At the rSCAN level, N substituting for O (4-fold site) in Zn2SiO4 [P-3m1] (12.5% N) shows a total spin magnetic moment of the cell of 1 μ_B and a maximum atom-resolved spin moment of 0.418 μ_B.
According to r²SCAN, F incorporated on the O sublattice (next to 2 Ca and 4 Sr) in CaO2Sr [P4/mmm] (1-in-16 replacement) (remark: doubtful: the moment doesn't fit the electron count, so bands are partly filled on this k-mesh) has a total spin magnetic moment of the cell of 0.765 μ_B and a maximum atom-resolved spin moment of 0.030 μ_B.
At the GGA-PBEsol level, P incorporated on the O sublattice (next to 2 Ba and 2 La) in BaLa2O4 [Cmcm] (x_P = 12.5%) (remark: doubtful) shows a total spin magnetic moment of the cell of 0.143 μ_B and a maximum atom-resolved spin moment of 0.093 μ_B.
At the vdW-DF level, Ga substituting for Sn in CaSnF6 [Fm-3m] (1 in 4) shows a total spin magnetic moment of the cell of 1 μ_B and a maximum atom-resolved spin moment of 0.160 μ_B.